Relaxed structures from a DFT study of these cases:
- a 2-atom Mn cluster on a free monolayer of MoS2, with one top S in 16 missing
- a single Mn adatom on a free monolayer of MoS2, with one top S in 16 missing
- a 3-atom Mn cluster on a free monolayer of MoS2, with one top S in 16 missing
- a 4-atom Mn cluster on a free monolayer of MoS2, with one top S in 16 missing
- a 5-atom Mn cluster on a free monolayer of MoS2, with one top S in 16 missing
- a 6-atom Mn cluster on a free monolayer of MoS2, with one top S in 16 missing

They can include metastable forms and reference structures, such as a clean host or a free molecule. Learned potentials proposed many of the starting structures, and made any amorphous part.

A slab (Mn4Mo16S31, net moment 2 μB), relaxed in rev-vdW-DF2 with the first atom held:
51
Lattice="12.6927 0 0 -6.3464 10.9922 0 0 0 21.7" pbc="T T F"
S 1.587 0.916 2.052
S 4.766 0.916 2.003
S 7.962 0.917 2.003
S 11.141 0.926 2.043
S 0.013 3.655 2.042
S 3.184 3.668 2.015
S 6.364 3.683 2.002
S 9.541 3.672 2.017
S -1.588 6.421 2.04
S 1.611 6.42 2.034
S 4.765 6.428 2.035
S 7.962 6.434 2.043
S 0.012 9.166 2.014
S 3.191 9.152 2.035
S -3.169 9.156 2.052
S 6.362 9.166 2.172
Mo 0.018 1.845 3.625
Mo 3.2 1.844 3.584
Mo 6.364 1.839 3.56
Mo 9.531 1.846 3.581
Mo -1.571 4.586 3.602
Mo 1.6 4.585 3.596
Mo 4.77 4.577 3.579
Mo 7.953 4.579 3.58
Mo -3.15 7.333 3.625
Mo 0.014 7.333 3.591
Mo 3.179 7.328 3.614
Mo 6.357 7.275 3.628
Mo -1.559 10.089 3.585
Mo 1.592 10.082 3.58
Mo 4.722 10.107 3.629
Mo -4.701 10.108 3.654
S 4.802 0.938 5.139
S 7.93 0.933 5.132
S 6.362 3.649 5.132
S 0.018 9.167 5.15
S 1.655 0.974 5.227
S 11.079 0.958 5.225
S 0.017 3.68 5.176
S 3.194 3.67 5.151
S 9.529 3.667 5.153
S -1.558 6.416 5.174
S 1.589 6.413 5.168
S 4.755 6.359 5.212
S 7.958 6.362 5.224
S -3.086 9.186 5.227
S 3.128 9.177 5.213
Mn 5.257 8.527 5.854
Mn 7.562 8.485 5.938
Mn 6.372 10.542 5.932
Mn 6.854 9.452 7.986

A slab (Mn5Mo16S31, net moment 5 μB), relaxed in r2SCAN+rVV10 with the first atom held:
52
Lattice="12.6927 0 0 -6.3464 10.9922 0 0 0 21.7" pbc="T T F"
S 1.587 0.916 2.052
S 11.098 0.959 1.999
S 4.699 6.369 1.992
S 7.992 6.371 2.025
S 3.071 9.104 1.98
S 6.362 9.144 1.993
S 4.762 0.899 2.087
S 7.913 0.902 2.082
S -0.017 3.687 2.062
S 3.155 3.663 2.059
S 6.337 3.651 2.076
S 9.514 3.663 2.083
S -1.605 6.399 2.094
S 1.539 6.386 2.064
S -3.193 9.138 2.11
S -0.044 9.15 2.098
Mo 4.688 10.018 3.433
Mo 6.329 7.274 3.476
Mo 0.002 1.845 3.578
Mo 3.186 1.845 3.615
Mo 6.338 1.831 3.642
Mo 9.51 1.824 3.607
Mo 1.582 4.568 3.632
Mo 4.738 4.585 3.61
Mo 7.915 4.575 3.627
Mo -0.021 7.311 3.647
Mo 3.148 7.31 3.584
Mo 1.578 10.046 3.621
Mo -4.808 10.069 3.605
Mo -1.594 4.57 3.651
Mo -3.192 7.304 3.65
Mo -1.611 10.076 3.664
S 11.137 0.764 5.063
S 1.59 0.922 5.144
S 4.785 6.485 5.144
S 4.748 0.924 5.2
S 7.928 0.887 5.202
S -0.005 3.646 5.208
S 3.177 3.676 5.187
S 6.319 3.68 5.181
S 9.505 3.668 5.211
S -1.603 6.405 5.205
S 1.595 6.408 5.175
S 7.85 6.462 5.152
S -0.006 9.146 5.2
S 3.254 9.135 5.155
S -3.26 9.157 5.235
Mn 5.961 8.874 5.515
Mn -4.992 10.197 6.742
Mn 9.722 1.774 6.829
Mn -0.152 1.741 6.886
Mn 4.863 10.54 7.341

A slab (Mn5Mo16S31, net moment 5 μB), relaxed in r2SCAN+rVV10 with the first atom held:
52
Lattice="12.6927 0 0 -6.3464 10.9922 0 0 0 21.7" pbc="T T F"
S 1.587 0.916 2.052
S -3.109 9.072 2.042
S 4.775 0.876 2.101
S 7.947 0.876 2.113
S 11.113 0.88 2.116
S 0.015 3.621 2.113
S 3.194 3.623 2.115
S 6.364 3.623 2.127
S 9.525 3.619 2.123
S -1.557 6.349 2.102
S 1.616 6.365 2.117
S 7.939 6.362 2.128
S 0.028 9.11 2.097
S 3.182 9.098 2.13
S 6.337 9.111 2.113
S 4.78 6.383 2.152
Mo -4.705 10.034 3.534
Mo -3.136 7.265 3.648
Mo -1.562 10.021 3.636
Mo 0.011 1.784 3.659
Mo 3.179 1.775 3.653
Mo 6.358 1.782 3.67
Mo 9.526 1.789 3.675
Mo -1.569 4.53 3.673
Mo 1.604 4.532 3.672
Mo 4.779 4.518 3.682
Mo 7.952 4.527 3.689
Mo 0.02 7.279 3.664
Mo 3.175 7.282 3.696
Mo 6.399 7.322 3.692
Mo 1.588 10.041 3.663
Mo 4.772 10.047 3.662
S 1.563 0.79 5.191
S 4.762 0.855 5.206
S 7.938 0.87 5.23
S 11.129 0.865 5.247
S 0.02 3.611 5.223
S 3.179 3.591 5.226
S 6.36 3.602 5.238
S 9.543 3.615 5.24
S -1.561 6.364 5.223
S 1.584 6.355 5.234
S 4.773 6.37 5.227
S -3.207 9.12 5.174
S 0.002 9.115 5.215
S 3.175 9.129 5.235
S 7.968 6.389 5.252
Mn 6.617 9.342 5.626
Mn 4.563 10.076 6.99
Mn 5.657 7.495 7.141
Mn -4.321 7.974 7.133
Mn 6.567 9.33 8.584

A slab (Mn5Mo16S31, net moment 5 μB), relaxed in r2SCAN+rVV10 with the first atom held:
52
Lattice="12.6927 0 0 -6.3464 10.9922 0 0 0 21.7" pbc="T T F"
S 1.587 0.916 2.052
S 11.097 0.957 1.999
S 4.69 6.375 1.987
S 7.998 6.375 2.016
S 3.078 9.113 1.991
S 6.362 9.15 1.989
S 4.76 0.9 2.086
S 7.91 0.904 2.08
S -0.015 3.689 2.062
S 3.155 3.665 2.056
S 6.336 3.653 2.069
S 9.518 3.668 2.075
S -1.597 6.405 2.095
S 1.545 6.394 2.072
S -3.192 9.142 2.11
S -0.04 9.154 2.102
Mo 4.7 10.02 3.445
Mo 6.332 7.274 3.462
Mo 0.003 1.846 3.573
Mo 3.185 1.846 3.612
Mo 6.335 1.835 3.639
Mo 9.504 1.832 3.601
Mo -1.592 4.572 3.648
Mo 1.582 4.571 3.634
Mo 4.739 4.588 3.602
Mo 7.916 4.58 3.617
Mo -3.191 7.308 3.648
Mo 3.154 7.32 3.589
Mo -4.813 10.07 3.605
Mo 1.579 10.053 3.626
Mo -0.017 7.318 3.651
Mo -1.611 10.079 3.664
S 11.131 0.783 5.057
S 1.587 0.926 5.149
S 4.794 6.486 5.137
S 7.849 6.466 5.143
S 4.745 0.928 5.197
S 7.927 0.897 5.201
S -0.009 3.643 5.209
S 3.181 3.679 5.181
S 6.321 3.686 5.172
S 9.502 3.677 5.203
S -1.602 6.407 5.205
S 1.598 6.411 5.178
S 3.264 9.149 5.175
S -3.265 9.16 5.234
S -0.006 9.151 5.204
Mn 5.998 8.855 5.495
Mn -5.025 10.208 6.745
Mn 9.691 1.798 6.831
Mn -0.203 1.683 6.893
Mn 4.768 10.465 7.198

A slab (Mn5Mo16S31, net moment 5 μB), relaxed in r2SCAN+rVV10 with the first atom held:
52
Lattice="12.6927 0 0 -6.3464 10.9922 0 0 0 21.7" pbc="T T F"
S 1.587 0.916 2.052
S 4.774 0.935 1.965
S 7.967 0.935 1.965
S 0.024 3.66 2.019
S 3.189 3.678 1.987
S 6.37 3.695 1.974
S 9.551 3.678 1.986
S -1.582 6.437 2.017
S 1.63 6.436 2.017
S -3.165 9.159 2.033
S 0.024 9.16 1.965
S 3.213 9.158 2.032
S 11.154 0.917 2.051
S 4.782 6.453 2.059
S 7.959 6.454 2.059
S 6.37 9.163 2.208
Mo 6.371 1.849 3.517
Mo 3.209 1.856 3.547
Mo 9.531 1.856 3.547
Mo 4.777 4.571 3.546
Mo 7.964 4.571 3.546
Mo -1.54 10.095 3.52
Mo 1.588 10.094 3.519
Mo 0.024 1.861 3.606
Mo -1.563 4.595 3.561
Mo 1.611 4.595 3.561
Mo 0.024 7.343 3.552
Mo -3.134 7.356 3.602
Mo 3.182 7.356 3.601
Mo -4.671 10.094 3.645
Mo 4.718 10.094 3.643
Mo 6.368 7.284 3.657
S 4.812 0.936 5.075
S 7.93 0.935 5.074
S 0.024 3.704 5.13
S 3.197 3.67 5.105
S 6.371 3.653 5.091
S 9.544 3.67 5.105
S -1.541 6.42 5.123
S 1.589 6.421 5.123
S 0.025 9.183 5.09
S 1.669 0.984 5.177
S 11.071 0.985 5.177
S 4.75 6.315 5.216
S 7.989 6.315 5.213
S -3.033 9.201 5.21
S 3.082 9.201 5.21
Mn 5.103 8.498 5.963
Mn 7.645 8.494 5.977
Mn 6.369 10.547 6.031
Mn 6.368 6.454 7.013
Mn 6.362 8.672 8.226

A slab (Mn5Mo16S31, net moment 3 μB), relaxed in r2SCAN+rVV10 with the first atom held:
52
Lattice="12.6927 0 0 -6.3464 10.9922 0 0 0 21.7" pbc="T T F"
S 1.587 0.916 2.052
S 4.774 6.327 2.034
S -3.136 9.104 2.035
S -0.003 9.117 2.043
S 3.203 9.119 2.036
S 4.759 0.88 2.091
S 7.933 0.893 2.053
S 11.111 0.872 2.082
S 0.005 3.623 2.101
S 3.171 3.616 2.098
S 6.346 3.617 2.087
S 9.514 3.634 2.085
S -1.584 6.371 2.079
S 1.587 6.366 2.052
S 7.921 6.386 2.088
S 6.331 9.11 2.065
Mo -4.734 10.057 3.534
Mo 0.005 1.78 3.641
Mo 3.171 1.784 3.649
Mo 6.352 1.784 3.641
Mo 9.503 1.795 3.626
Mo -1.589 4.545 3.643
Mo 4.763 4.526 3.643
Mo 7.92 4.536 3.64
Mo 1.594 4.554 3.647
Mo -3.164 7.315 3.625
Mo 0.014 7.306 3.615
Mo 3.218 7.299 3.551
Mo 6.271 7.302 3.589
Mo -1.576 10.033 3.627
Mo 1.601 10.027 3.568
Mo 4.753 9.998 3.615
S 1.561 0.829 5.208
S 7.958 0.821 5.172
S 11.063 0.828 5.189
S 4.769 0.862 5.191
S 0.001 3.629 5.196
S 3.168 3.619 5.202
S 6.35 3.613 5.204
S 9.514 3.626 5.191
S -1.571 6.392 5.175
S 4.701 6.405 5.198
S 7.92 6.414 5.161
S 1.633 6.459 5.162
S -3.225 9.137 5.168
S 0.067 9.121 5.175
Mn 3.128 9.057 5.689
Mn 6.508 9.863 5.794
Mn 6.305 7.524 6.491
Mn 11.186 0 7.395
S 3.079 9.605 7.98
Mn 5.171 8.661 8.448

A slab (Mn5Mo16S31, net moment 5 μB), relaxed in PBEsol with the first atom held:
52
Lattice="12.6927 0 0 -6.3464 10.9922 0 0 0 21.7" pbc="T T F"
S 1.587 0.916 2.052
S 11.073 0.96 1.972
S -0.022 3.711 2.049
S 4.659 6.371 1.978
S 7.997 6.375 1.997
S 3.046 9.112 1.989
S 6.354 9.153 1.959
S 4.738 0.906 2.1
S 7.868 0.905 2.069
S 3.135 3.667 2.071
S 6.308 3.654 2.075
S 9.503 3.688 2.051
S -1.603 6.419 2.091
S 1.534 6.405 2.086
S -3.211 9.16 2.111
S -0.068 9.161 2.113
Mo 6.313 7.268 3.418
Mo 4.689 10.008 3.417
Mo -0.01 1.863 3.536
Mo 3.163 1.846 3.623
Mo 6.316 1.84 3.645
Mo 9.47 1.846 3.56
Mo -1.604 4.578 3.628
Mo 1.559 4.579 3.634
Mo 4.716 4.602 3.601
Mo 7.902 4.585 3.599
Mo -3.205 7.315 3.635
Mo 3.153 7.333 3.588
Mo -4.847 10.075 3.593
Mo 1.559 10.068 3.619
Mo -0.032 7.327 3.652
Mo -1.64 10.087 3.671
S 11.089 0.803 4.965
S 4.798 6.517 5.128
S 7.824 6.476 5.103
S 1.553 0.943 5.163
S 4.726 0.934 5.2
S 7.926 0.906 5.194
S -0.041 3.633 5.193
S 3.162 3.69 5.173
S 6.307 3.7 5.158
S 9.489 3.681 5.177
S -1.621 6.408 5.185
S 1.589 6.421 5.169
S -3.309 9.152 5.22
S -0.024 9.164 5.191
S 3.25 9.185 5.189
Mn 5.948 8.823 5.392
Mn -5.211 10.101 6.41
Mn -0.272 1.483 6.625
Mn 9.723 1.759 6.575
Mn 4.706 10.37 6.704

A slab (Mn5Mo16S31, net moment 5 μB), relaxed in rev-vdW-DF2 with the first atom held:
52
Lattice="12.6927 0 0 -6.3464 10.9922 0 0 0 21.7" pbc="T T F"
S 1.587 0.916 2.052
S 11.081 0.957 1.987
S 4.674 6.379 1.984
S 7.99 6.38 2.006
S 3.067 9.122 1.996
S 6.353 9.155 1.969
S 4.744 0.909 2.092
S 7.886 0.909 2.071
S -0.019 3.703 2.051
S 3.144 3.668 2.065
S 6.318 3.659 2.072
S 9.506 3.68 2.059
S -1.603 6.417 2.091
S 1.542 6.407 2.08
S -3.205 9.157 2.109
S -0.053 9.164 2.107
Mo 6.318 7.281 3.459
Mo 4.702 10.015 3.459
Mo 3.169 1.847 3.636
Mo 9.479 1.843 3.596
Mo -0.004 1.859 3.566
Mo -1.6 4.575 3.648
Mo 1.567 4.579 3.647
Mo 4.725 4.601 3.619
Mo 7.907 4.586 3.622
Mo 3.158 7.333 3.607
Mo -4.839 10.072 3.616
Mo 1.569 10.071 3.639
Mo 6.323 1.841 3.657
Mo -3.199 7.317 3.655
Mo -0.025 7.327 3.665
Mo -1.628 10.088 3.682
S 11.105 0.809 5.041
S 1.558 0.935 5.189
S 4.733 0.934 5.231
S 7.923 0.909 5.231
S -0.028 3.641 5.229
S 3.167 3.689 5.209
S 6.312 3.697 5.197
S 9.494 3.681 5.22
S -1.612 6.408 5.223
S 1.59 6.42 5.204
S 4.796 6.508 5.167
S 7.836 6.475 5.153
S -0.017 9.162 5.227
S 3.252 9.177 5.224
S -3.281 9.158 5.257
Mn 6.014 8.879 5.452
Mn -5.128 10.146 6.606
Mn -0.267 1.496 6.829
Mn 9.719 1.768 6.763
Mn 4.716 10.374 6.882

A slab (Mn5Mo16S31, net moment 7 μB), relaxed in PBEsol with the first atom held:
52
Lattice="12.6927 0 0 -6.3464 10.9922 0 0 0 21.7" pbc="T T F"
S 1.587 0.916 2.052
S 4.774 0.894 2.034
S 7.955 0.894 2.034
S 3.175 3.656 2.027
S 6.363 3.662 2.021
S 9.553 3.656 2.026
S 11.142 0.914 2.053
S 0.018 3.651 2.056
S -1.582 6.419 2.073
S 1.618 6.419 2.073
S 4.758 6.428 2.072
S 7.97 6.429 2.073
S -3.14 9.132 2.067
S 0.019 9.149 2.057
S 3.176 9.132 2.067
S 6.367 9.124 2.212
Mo 0.019 1.84 3.619
Mo 3.193 1.835 3.58
Mo 6.364 1.825 3.572
Mo 9.536 1.835 3.578
Mo -1.568 4.572 3.599
Mo 1.604 4.572 3.6
Mo 4.76 4.558 3.573
Mo 7.968 4.558 3.572
Mo -3.142 7.332 3.643
Mo 0.018 7.32 3.615
Mo 3.178 7.332 3.643
Mo -4.67 10.098 3.621
Mo -1.558 10.067 3.606
Mo 1.595 10.066 3.606
Mo 4.708 10.093 3.621
Mo 6.363 7.224 3.659
S 4.793 0.929 5.122
S 7.937 0.929 5.121
S 3.191 3.649 5.132
S 9.538 3.649 5.131
S 6.365 3.654 5.109
S 1.647 0.958 5.188
S 11.082 0.954 5.186
S 0.018 3.67 5.154
S 4.753 6.299 5.233
S 7.974 6.299 5.233
S -1.557 6.394 5.166
S 1.593 6.394 5.166
S -3.108 9.179 5.229
S 0.018 9.155 5.157
S 3.145 9.178 5.231
Mn 6.367 10.436 5.759
Mn 5.177 8.484 5.851
Mn 7.56 8.48 5.857
Mn 6.363 6.624 6.787
Mn 6.359 8.801 7.845

A slab (Mn5Mo16S31, net moment 7 μB), relaxed in rev-vdW-DF2 with the first atom held:
52
Lattice="12.6927 0 0 -6.3464 10.9922 0 0 0 21.7" pbc="T T F"
S 1.587 0.916 2.052
S 4.775 0.905 2.02
S 7.961 0.907 2.021
S 11.145 0.921 2.049
S 0.021 3.66 2.048
S 3.18 3.666 2.017
S 6.368 3.673 2.01
S 9.556 3.666 2.02
S 0.019 9.159 2.043
S -1.578 6.428 2.062
S 1.621 6.429 2.062
S 4.768 6.44 2.066
S 7.968 6.437 2.064
S -3.149 9.146 2.059
S 3.187 9.147 2.059
S 6.362 9.141 2.203
Mo 3.198 1.844 3.587
Mo 6.368 1.833 3.578
Mo 9.539 1.844 3.592
Mo 0.02 1.85 3.631
Mo -1.565 4.583 3.611
Mo 1.608 4.582 3.61
Mo 4.764 4.567 3.584
Mo 7.972 4.568 3.586
Mo -3.141 7.341 3.647
Mo 0.021 7.331 3.622
Mo 3.184 7.343 3.647
Mo -4.681 10.095 3.646
Mo -1.558 10.078 3.61
Mo 1.596 10.078 3.611
Mo 4.717 10.107 3.644
Mo 6.368 7.249 3.67
S 4.797 0.937 5.149
S 6.368 3.656 5.138
S 7.937 0.936 5.151
S 1.652 0.968 5.218
S 11.085 0.974 5.226
S 0.022 3.682 5.186
S 3.194 3.658 5.162
S 9.542 3.66 5.165
S -1.555 6.407 5.194
S 1.598 6.407 5.194
S 0.02 9.167 5.181
S 4.762 6.307 5.262
S 7.976 6.312 5.262
S -3.099 9.184 5.262
S 3.14 9.188 5.259
Mn 6.364 10.435 5.837
Mn 5.163 8.475 5.935
Mn 7.564 8.482 5.937
Mn 6.373 6.602 6.921
Mn 6.359 8.818 7.99

A slab (Mn6Mo16S31, net moment 8 μB), relaxed in r2SCAN+rVV10 with the first atom held:
53
Lattice="12.6927 0 0 -6.3464 10.9922 0 0 0 21.7" pbc="T T F"
S 1.587 0.916 2.052
S 4.756 6.31 2.039
S -3.122 9.059 2.049
S 3.142 9.107 2.038
S 6.352 9.1 1.984
S 4.75 0.85 2.148
S 7.911 0.862 2.145
S 11.1 0.934 2.054
S 0.003 3.62 2.11
S 3.166 3.587 2.129
S 6.345 3.574 2.148
S 9.512 3.593 2.132
S -1.567 6.337 2.11
S 1.552 6.324 2.079
S 7.997 6.297 2.052
S -0.015 9.095 2.125
Mo 6.421 7.265 3.516
Mo -4.76 10.014 3.509
Mo 4.797 10.074 3.515
Mo -0.006 1.777 3.649
Mo -3.172 7.247 3.644
Mo 3.154 7.25 3.564
Mo 3.154 1.753 3.688
Mo 6.323 1.75 3.717
Mo 9.53 1.758 3.681
Mo -1.583 4.515 3.673
Mo 1.591 4.526 3.676
Mo 4.752 4.506 3.664
Mo 7.935 4.525 3.682
Mo 0.014 7.258 3.67
Mo -1.612 10.002 3.681
Mo 1.576 10.01 3.658
S 4.829 6.468 5.109
S 3.302 9.096 5.111
S 1.513 0.745 5.188
S 11.153 0.775 5.226
S -0.001 3.594 5.221
S 9.53 3.601 5.239
S -1.591 6.348 5.217
S 7.89 6.42 5.226
S -3.3 9.083 5.18
S 4.72 0.825 5.258
S 7.948 0.839 5.274
S 3.141 3.594 5.264
S 6.346 3.615 5.273
S 1.635 6.373 5.257
S -0.025 9.07 5.255
Mn 6.495 9.184 5.563
Mn 4.656 4.72 6.862
Mn 1.701 9.821 6.854
Mn 3.158 7.266 7.075
Mn 5.839 7.129 7.266
Mn 4.379 9.654 7.257

A slab (Mn6Mo16S31, net moment 10 μB), relaxed in r2SCAN+rVV10 with the first atom held:
53
Lattice="12.6927 0 0 -6.3464 10.9922 0 0 0 21.7" pbc="T T F"
S 1.587 0.916 2.052
S 4.763 0.908 2.045
S 7.933 0.906 2.034
S 11.125 0.939 2.027
S 0.008 3.664 2.034
S 3.171 3.652 2.038
S 6.345 3.65 2.032
S 9.524 3.656 2.026
S -1.577 6.408 2.036
S 1.587 6.404 2.037
S 4.738 6.396 2.021
S 7.969 6.402 2.025
S 3.158 9.134 2.025
S -0.004 9.155 2.04
S -3.166 9.148 2.055
S 6.358 9.159 2.057
Mo 6.346 7.304 3.545
Mo 4.748 10.074 3.549
Mo 0.015 1.845 3.598
Mo 3.187 1.828 3.601
Mo 6.353 1.823 3.596
Mo 9.514 1.832 3.584
Mo -1.581 4.574 3.591
Mo 1.591 4.575 3.597
Mo 4.758 4.564 3.585
Mo 7.938 4.558 3.582
Mo -3.149 7.319 3.598
Mo 0.006 7.322 3.598
Mo 3.169 7.313 3.591
Mo -4.756 10.071 3.601
Mo -1.575 10.075 3.604
Mo 1.582 10.066 3.588
S 7.937 0.908 5.146
S 11.121 0.899 5.115
S 6.35 3.655 5.144
S 9.522 3.656 5.146
S 7.93 6.418 5.112
S 1.591 0.911 5.175
S 4.771 0.914 5.159
S 0.003 3.672 5.152
S 3.178 3.663 5.155
S -1.572 6.398 5.152
S 1.59 6.405 5.155
S 4.786 6.425 5.152
S -3.173 9.154 5.176
S 0.01 9.152 5.157
S 3.209 9.162 5.157
Mn 6.252 9.097 5.53
Mn -4.625 10.152 6.921
Mn 4.457 8.049 7.056
Mn 7.346 7.297 7.29
Mn 5.215 10.933 7.292
Mn 6.307 9.13 8.653

A slab (Mn6Mo16S31), relaxed in r2SCAN+rVV10 with the first atom held:
53
Lattice="12.6927 0 0 -6.3464 10.9922 0 0 0 21.7" pbc="T T F"
S 1.587 0.916 2.052
S 4.749 6.309 2.023
S 3.125 9.098 2.012
S 6.365 9.1 1.982
S 4.754 0.853 2.137
S 7.912 0.862 2.143
S 11.096 0.928 2.055
S -0.013 3.614 2.11
S 3.161 3.591 2.119
S 6.344 3.579 2.15
S 9.503 3.594 2.142
S -1.587 6.33 2.11
S 1.526 6.313 2.055
S 7.979 6.311 2.074
S -3.119 9.061 2.051
S -0.02 9.091 2.114
Mo 3.136 7.24 3.531
Mo 6.372 7.281 3.525
Mo -4.741 10.021 3.513
Mo 4.78 10.04 3.489
Mo -0.004 1.77 3.648
Mo 1.57 10 3.646
Mo 3.154 1.76 3.675
Mo 6.322 1.752 3.71
Mo 9.523 1.756 3.684
Mo -1.593 4.514 3.682
Mo 1.577 4.523 3.662
Mo 4.742 4.511 3.653
Mo 7.924 4.524 3.693
Mo -3.171 7.262 3.653
Mo -0.005 7.252 3.664
Mo -1.608 10.004 3.671
S 4.791 6.461 5.098
S 3.287 9.074 5.077
S 11.153 0.737 5.215
S 1.525 0.752 5.183
S 4.718 0.83 5.245
S -0.004 3.586 5.218
S 9.523 3.597 5.243
S -1.599 6.35 5.223
S 1.611 6.371 5.226
S 7.868 6.438 5.226
S -3.287 9.096 5.181
S -0.03 9.063 5.245
S 7.943 0.83 5.267
S 3.13 3.596 5.261
S 6.335 3.618 5.267
Mn 6.45 9.215 5.522
Mn 4.694 4.783 6.817
Mn 1.737 9.771 6.845
Mn 3.178 7.361 7.024
Mn 5.967 7.181 7.128
Mn 4.454 9.715 7.197

A slab (Mn6Mo16S31), relaxed in r2SCAN+rVV10 with the first atom held:
53
Lattice="12.6927 0 0 -6.3464 10.9922 0 0 0 21.7" pbc="T T F"
S 1.587 0.916 2.052
S 4.726 6.314 2.004
S 8.03 6.288 2.002
S -3.089 9.063 1.996
S 6.357 9.118 2.012
S 4.789 0.846 2.079
S 7.987 0.851 2.121
S 0.013 3.59 2.135
S 3.171 3.585 2.085
S 6.39 3.579 2.101
S -1.524 6.305 2.089
S 1.592 6.316 2.087
S 0.044 9.077 2.079
S 3.205 9.092 2.101
S 11.134 0.846 2.163
S 9.556 3.566 2.157
Mo 6.405 7.234 3.448
Mo -4.69 10.009 3.492
Mo 3.196 1.75 3.637
Mo 4.763 4.504 3.599
Mo 7.967 4.534 3.646
Mo 3.18 7.239 3.61
Mo -3.125 7.26 3.585
Mo -1.56 9.989 3.611
Mo 1.596 10.007 3.65
Mo 6.372 1.732 3.651
Mo 9.538 1.744 3.725
Mo 0.031 1.761 3.692
Mo -1.559 4.514 3.696
Mo 1.611 4.508 3.677
Mo 0.03 7.26 3.654
Mo 4.828 9.969 3.656
S 4.868 6.413 5.1
S -3.222 9.091 5.148
S 1.604 0.744 5.169
S 4.767 0.808 5.186
S 7.935 0.819 5.24
S 0.031 3.591 5.245
S 3.199 3.583 5.223
S 6.341 3.568 5.204
S 1.621 6.342 5.235
S -1.577 6.374 5.203
S 7.904 6.528 5.176
S -0.001 9.089 5.202
S 3.195 9.079 5.194
S 11.173 0.769 5.286
S 9.524 3.626 5.288
Mn 6.762 8.906 5.532
Mn 4.76 4.73 6.914
Mn 7.625 4.818 6.869
Mn 3.389 7.165 6.921
Mn 4.79 9.705 6.868
Mn 5.99 7.085 7.38

A slab (Mn6Mo16S31), relaxed in r2SCAN+rVV10 with the first atom held:
53
Lattice="12.6927 0 0 -6.3464 10.9922 0 0 0 21.7" pbc="T T F"
S 1.587 0.916 2.052
S 11.103 0.922 2.049
S 4.76 0.885 2.087
S 7.923 0.888 2.082
S -0.002 3.641 2.075
S 3.183 3.636 2.092
S 6.339 3.628 2.101
S 9.509 3.637 2.083
S -1.587 6.366 2.08
S 1.584 6.368 2.084
S 4.754 6.368 2.105
S 7.931 6.37 2.099
S -3.152 9.088 2.064
S -0.01 9.12 2.071
S 3.136 9.083 2.06
S 6.337 9.113 2.075
Mo 0.002 1.806 3.614
Mo 3.171 1.808 3.637
Mo 9.512 1.81 3.629
Mo -1.59 4.541 3.641
Mo 1.584 4.541 3.642
Mo -3.165 7.271 3.641
Mo -0.004 7.288 3.638
Mo 3.165 7.269 3.646
Mo 6.339 7.3 3.635
Mo -1.582 10.042 3.632
Mo 1.567 10.042 3.624
Mo -4.754 10.057 3.56
Mo 4.731 10.06 3.554
Mo 6.342 1.794 3.651
Mo 4.761 4.536 3.662
Mo 7.926 4.531 3.651
S 1.559 0.822 5.184
S 11.118 0.829 5.194
S 4.749 0.876 5.194
S 7.939 0.873 5.191
S -0.001 3.623 5.189
S 3.162 3.622 5.21
S 6.346 3.617 5.214
S 9.522 3.621 5.202
S -1.577 6.367 5.194
S 1.572 6.367 5.195
S 4.765 6.394 5.23
S 7.932 6.381 5.208
S -3.199 9.118 5.16
S -0.004 9.124 5.19
S 3.176 9.123 5.161
Mn 6.303 9.353 5.53
Mn 6.397 7.291 6.863
Mn 4.31 10.12 7.014
Mn -4.453 9.662 7.147
Mn 0.091 0.682 7.164
Mn 6.139 9.215 8.579

A slab (Mn6Mo16S31), relaxed in r2SCAN+rVV10 with the first atom held:
53
Lattice="12.6927 0 0 -6.3464 10.9922 0 0 0 21.7" pbc="T T F"
S 1.587 0.916 2.052
S 7.918 0.907 2.036
S 11.122 0.954 2.01
S 3.165 3.644 2.039
S 6.335 3.647 2.033
S 0.004 3.665 2.031
S 9.521 3.658 2.018
S -1.581 6.412 2.033
S 1.57 6.401 2.027
S 4.719 6.381 1.999
S 7.982 6.398 2.007
S 3.13 9.137 2.001
S -0.018 9.158 2.044
S 6.353 9.157 2.021
S 4.755 0.906 2.054
S -3.169 9.155 2.054
Mo 6.336 7.291 3.5
Mo 4.731 10.073 3.503
Mo 0.01 1.845 3.592
Mo 3.179 1.826 3.608
Mo 6.343 1.826 3.602
Mo 9.507 1.834 3.576
Mo -1.587 4.576 3.586
Mo 1.585 4.575 3.593
Mo 4.745 4.564 3.584
Mo 7.934 4.56 3.572
Mo -3.154 7.326 3.594
Mo -0.002 7.323 3.597
Mo 3.16 7.32 3.563
Mo -4.772 10.065 3.583
Mo -1.586 10.077 3.613
Mo 1.57 10.065 3.59
S 7.938 0.908 5.144
S 11.112 0.897 5.105
S -0.004 3.674 5.144
S 6.345 3.669 5.142
S 9.515 3.657 5.136
S -1.579 6.398 5.146
S 1.59 6.409 5.142
S 4.797 6.449 5.143
S 7.926 6.414 5.105
S 3.233 9.167 5.141
S 1.572 0.9 5.167
S 4.764 0.916 5.167
S 3.17 3.666 5.157
S 0.003 9.149 5.162
S -3.2 9.151 5.174
Mn 6.142 9.022 5.473
Mn -4.8 10.076 6.823
Mn 6.564 6.973 6.996
Mn 4.735 10.477 7.048
Mn 4.079 7.886 7.101
Mn 6.26 9.023 8.538
